DFT results

Formula; Symmetry; System; Method; ¹³C hyperfine tensor eigenvalue with the smallest absolute value [MHz]; Principal ¹³C hyperfine coupling constant of intermediate magnitude [MHz]; Principal ¹³C hyperfine coupling constant of largest magnitude [MHz]; Core-polarization contribution to the ¹³C isotropic hyperfine coupling constant [MHz]
4H-SiC; P63mc; C on Si's site next to a vacancy of Si, 4H polytype, charge -3, spin 1/2, on the hexagonal site of Si and the quasi-cubic site of Si, about Cs symmetry, nucleus: C with 1 C at 1.57 Å and 2 Si at 1.88 Å, with the most spin; HSE; 57.7; 59.4; 259; -77.9
diamond (C); -; interstitial C (C_i), charge -1, spin 1/2, about C2v symmetry, nucleus: C with 4 C at 1.56 to 1.58 Å, 2.56 Å from the atom with the most spin, mean of 2 alike; HSE; 8.54; 8.88; 11.5; 0.43
alpha-quartz SiO2; P3221; B on Si's site next to C on Si's site, charge 0, spin 1/2, about C1 symmetry, nucleus: C with 3 O at 1.20 to 1.34 Å, part of the defect, 2.6 Å from the atom with the most spin; HSE; -1.13; -1.16; 1.76; 0.02